We ran r2SCAN with HSE06 band edges on Zr on Sc's site in CaSc2O4 (Cmcm) (remark: further charges may be stable) and found that its number of unpaired electrons in the +1 charge state is 0.00 and its number of unpaired electrons in the 0 charge state is 1.
When interstitial Se in HgBeSe2 (I-42d) is calculated with r2SCAN with HSE06 band edges, the number of unpaired electrons in the +2 charge state is 0.00, the number of unpaired electrons in the +1 charge state is 1 and the number of unpaired electrons in the 0 charge state is 0.00.
When Cl_O in BaCl2·H2O (#62) is calculated with HSE06, the (1+/1−) CTL above the VBM is 2.82 eV and the (1+/1−) CTL below the CBM is 3.80 eV.
When the (10-10) surface of TiNbC (P3m1) (ending in Nb over C and, on the other side, ending in Ti over C) is calculated with r²SCAN, the surface energy averaged over both terminations is 2.84 J m⁻² and the mean surface stress (fxx + fyy)/2 (tension positive) is 2.1 N/m.
When interstitial Te in Y6TeO12 (R-3) is calculated with r2SCAN with HSE06 band edges (remark: further charges may be stable), the no-phonon line energy for hole trapping by the defect in charge state +3 is 2.49 eV, the lattice relaxation energy for hole capture by the +3 charge state is 1.72 eV, the average phonon energy ⟨ħω⟩ for hole trapping at a defect of charge +3 is 45 meV, the lower-bound estimate of the Huang–Rhys parameter S for hole trapping in charge state +3 is 38.4 and the classical nonradiative hole-trapping barrier (defect charge +3 before capture) is 0.09 eV.
We ran r2SCAN with HSE06 band edges on F on O's site in beta-SbO2 (C2/c) (site 8f at 0.19 0.45 0.68, in the growth that favours it most) and found that its formation energy ΔEf with the Fermi level at the center of the bandgap is 0.13 eV.
We ran r2SCAN+rVV10 on Rb8ThO6 (R-3) and found that its formation energy from the elements is -1.75 eV/atom.
When the (010) facet of Bi2ZnF12 (#2) (outermost layer a half-occupied layer of F, subsurface Bi, a half-occupied layer of F and Zn, from the bulk band edges) is calculated with HSE06, the ionization potential is 12.35 eV.
We ran r2SCAN on a learned potential's paths on diffusion of interstitial La in cubic perovskite LaAlO3 (ion charge: 3, path: the easiest that leads in all three directions) and found that its 3D migration barrier is 2.00 eV.
When the (11-20) facet of Sc6FeTe2 (#189) (outermost layer Sc, subsurface 2 Sc and, on the other side, outermost layer Sc, subsurface 2 Sc and FeTe2) is calculated with r²SCAN, the surface energy averaged over both terminations is 0.97 J m⁻² and the mean surface stress (fxx + fyy)/2 (tension positive) is 0.4 N/m.
We ran r²SCAN on CuPO3F (#2) and found that its shortest P–O distance is 1.49 angstrom, its shortest P–F distance is 1.55 angstrom and its shortest Cu–O distance is 1.89 angstrom.
We ran r2SCAN with HSE06 band edges on CuZn2AlS4 (#121) and found that its p-type doping limit above the VBM is 0.44 eV and its n-type pinning energy below the conduction band minimum is 1.15 eV.
We ran r2SCAN with HSE06 band edges on K_Cs in CsOH (#62) (at the allowed chemical potentials that minimize its formation energy) and found that its ΔEf(q = 0) with the Fermi energy at the VBM is 0.23 eV, its ΔEf(q = -1) with the Fermi energy at the VBM is 5.49 eV and its ΔEf(q = -2) with the Fermi energy at the VBM is 11.05 eV.
We ran r²SCAN on the (001) facet of ThAu (#63) (outermost layer ThAu, subsurface ThAu) and found that its outward displacement of the outermost Th atoms relative to the slab centre is -0.10 angstrom and its outward displacement of the outermost Au atoms relative to the slab centre is -0.10 angstrom.
When Va_Ga in Ga(IO3)3 (#173) is calculated with HSE06 (remark: further charges may be stable), the (1+/0) CTL above the VBM is 2.20 eV, the (1+/0) CTL below the CBM is 2.71 eV, the (0/3−) CTL above the VBM is 2.60 eV and the (0/3−) CTL below the CBM is 2.31 eV.
When the (021) facet of La3SbSe6 (#36) (outermost layer Se, subsurface Sb, from the bulk band edges) is calculated with HSE06, the E_vac − E_CBM is 3.64 eV.
We ran r²SCAN on the (110) facet of Au2TiAl (#225) (outermost layer Au2TiAl, subsurface Au2TiAl) and found that its surface formation energy is 1.37 J m⁻².
We ran r2SCAN+rVV10 on the (311) facet of cubic K2TeCl6 (outermost layer Cl (out of KCl3), subsurface KCl2 (out of KCl3) and Te) and found that its calculated surface electronic gap is 2.59 eV.
When ZrIn3 (#139) is calculated with r²SCAN, the distance between nearest indium atoms is 3.01 angstrom and the shortest Zr–In distance is 3.01 angstrom.
When the (20-1) surface of RbSb2 (C2/m) (ending in Sb over Sb and Rb) is calculated with r2SCAN+rVV10, the surface formation energy is 0.45 J m⁻².
We ran r2SCAN+rVV10 on the (001) facet of YAgSn2Se4 (#10) (outermost layer a half-occupied layer of Sn, subsurface 2 Se) and found that its surface formation energy is 0.34 J m⁻².
We ran r²SCAN on Va_Ta^{×} in Sr2LaTa3O11 (#71) (4i, frac. coords. 0 0 0.14, μ_Ta at the Ta-rich limit) and found that its ΔEf without atomic relaxation is 20.06 eV and its change in total magnetization is 1 Bohr magnetons.
We ran r2SCAN with HSE06 band edges on K on Bi's site in KBi2CuS4 (Cmc21) (site 4a at 0 0.38 0.83, in the growth that favours it most) (remark: further charges may be stable) and found that its formation energy ΔEf with the Fermi level at the center of the bandgap is 1.04 eV.
We ran r2SCAN with HSE06 band edges on Co_Ga in ZB GaAs (at the allowed chemical potentials that minimize its formation energy) (remark: further charges may be stable) and found that its formation energy ΔEf with the Fermi level at the center of the bandgap is 0.78 eV.